DFT results

rev-vdW-DF2 gives CH2CNHCH2 adsorbed on Rh(111) a nearest-neighbour C_ads–Rh_surf distance of 1.99 Å, a nearest-neighbour N_ads–Rh_surf distance of 2.15 Å, a longest intra-adsorbate C-H bond length of 1.10 Å, a d(C–C) in the adsorbate of 1.43 Å, a longest intra-adsorbate C-N bond length of 1.47 Å and an intra-adsorbate N–H bond length of 1.03 Å.

rev-vdW-DF2 predicts that Al/Rh-terminated RhAl(110) with adsorbed CH<sub>3</sub>CNCH<sub>2</sub> has a nearest-neighbour C_ads–Rh_surf distance of 2.21 Å, a nearest-neighbour N_ads–Al_surf distance of 1.92 Å, a nearest-neighbour N_ads–Rh_surf distance of 2.25 Å, a nearest-neighbour C_ads–Al_surf distance of 2.07 Å, a longest intra-adsorbate C-H bond length of 1.11 Å and a longest intra-adsorbate C-N bond length of 1.45 Å.